{"formula": "Cu6MnWSe8", "sg": "#115", "case": "P_{Se} defect (next to 3 Cu and 1 Mn), site fraction 1/16", "xc": "r²SCAN", "cell parameter a [Å]": 7.886, "c [Å]": 5.592, "doped-site bond distance d_avg, averaged over the 4 nearest neighbours [Å]": 2.251, "atomic volume change ΔΩ/Ω0 [%]": -0.346}
{"formula": "La2RhAs2(11-20) surface", "sg": "#194", "case": "8.5 Å thick", "xc": "rev-vdW-DF2", "electronic DOS in a window of about ±0.2 eV centered on the Fermi energy [states/eV per atom]": 0.714}
{"formula": "NbMoN(101) surface", "sg": "#129", "case": "11.4 Å thick", "xc": "r²SCAN", "mean NN distance [Å]": 2.122, "film thickness (nucleus to nucleus) [Å]": 10.33, "shortest interatomic distance [Å]": 1.959}
{"formula": "Co2FeAl", "sg": "#225", "case": "Mn_{Co} defect, site fraction 1/16", "xc": "GGA-PBEsol", "electronic DOS in a window of about ±0.4 eV centered on the Fermi energy [states/eV per atom]": 0.499, "degree of spin polarisation around EF [%]": 5.56, "M_tot per cell [μ_B]": 37.69, "maximum local spin moment [μ_B]": 2.746}